Computed values

Calculations on monoclinic silver cadmium aluminum oxide (AgCd2AlO4) [P2/m, no. 10] (on the lattice of AgCd2FeO4) with DFT-PBEsol (remark: doubtful) yield an electronic density of states near the Fermi level (within about 0.2 eV) of 0.057 states/eV per atom.

As measured, Na3P (P63/mmc) has a formation enthalpy of -32 kcal/mol, or -0.347 eV/atom (Na3As type). Calculations on hexagonal sodium phosphide [P63/mmc, no. 194] with rVV10 (remark: doubtful: it includes the strain energy of another functional's geometry) yield a formation enthalpy of -0.40 eV per atom.

Calculations on rhombohedral Mg2TiGeO6 [R3, no. 146] (+1% biaxial strain in the (0001) plane) with DFT-PBEsol yield an out-of-plane strain normal to (0001) of -0.655 %.

With DFT-PBEsol, we obtain for orthorhombic manganese iron nickel phosphide (MnFeNi2P2) [Pmn21, no. 31] (-1% biaxial strain in the (001) plane) a lattice parameter a of 3.433 Å, a b lattice parameter of 5.481 Å, a c-axis length of 6.718 Å, a ρ of 7.622 g/cm3, a mean nearest-neighbor separation of 2.202 Å and a min. Mn–1NN distance of 2.276 Å.

With MACE-MPA-0 (machine-learned potential), we obtain for monoclinic ordered InP0.75As0.25 [Cm, no. 8] an atomic volume of 27.3 Å3/atom.

With DFT-r2SCAN, we obtain for monoclinic ordered Hf1.5Ti1.5N2O3 [Cm, no. 8] (+1.2% biaxial strain in the (001) plane) (remark: doubtful) a harmonic mean of the directional hole effective masses of 1.559 mₑ and an elastic strain energy of 4.585 meV per atom.

With MACE-MPA-0+D3(BJ) (machine-learned potential), we obtain for Ba2SnPbO6 [Fm-3m] a min. optical phonon freq. at Γ (imag. as negative) of -108.7 1/cm.

Calculations on BN [F-43m] with WC yield a me* of 0.38 mₑ.

Calculations on rock-salt titanium nitride [Fm-3m, no. 225] (-2% uniaxial strain along [001]) with r2SCAN+D3(BJ)-ATM yield a min. optical phonon freq. at Γ (imag. as negative) of 520.7 1/cm.

With PET-OMat-S (machine-learned potential), we obtain for trigonal Ir-Cu-Al compound IrCuAl3 [P3m1, no. 156] an arithmetic mean of the Voigt and Reuss shear moduli of 73.71 GPa, a Hill-averaged Young's modulus of 186.4 GPa, a C11 of 225.6 GPa, a C12 of 93.37 GPa, a C13 of 66.55 GPa and a C33 of 284.7 GPa.

Calculations on monoclinic ordered In0.5GaAl0.5S3 [Cm, no. 8] with PBE+D3 yield a formation enthalpy of -0.76 eV per atom.

Calculations on hexagonal ordered Ta0.5Nb0.5N [P-6, no. 174] with RPBE yield a theoretical bandgap of 0.00 eV.

With DFT-PBEsol, we obtain for dhcp aluminum [P63/mmc, no. 194] (+2% biaxial strain in the (0001) plane) a min. optical phonon freq. at Γ (imag. as negative) of 87.81 1/cm.

With PBE+D3(BJ), we obtain for cubic Au-Ag-In compound AuAg2In [Fm-3m, no. 225] an electronic density of states near the Fermi level (within about 0.2 eV) of 0.280 states/eV per atom and a mean carrier speed at the Fermi energy of 12.86 10⁵ m/s.

Calculations on trigonal VW3S4Se4 [P3m1, no. 156] with PBE+D3(BJ) yield an electronic density of states near the Fermi level (within about 0.4 eV) of 0.161 states/eV per atom, an electron spin polarization in an energy window around EF of -21.27 % and a maximum site-projected spin moment of 0.741 μB.

With rev-vdW-DF2, we obtain for trigonal ZnGe2SnO5 [P3m1, no. 156] a lattice parameter a of 3.207 Å, a c-axis length of 15.10 Å, a ρ of 5.054 g/cm3 and a mean nearest-neighbor separation of 2.034 Å.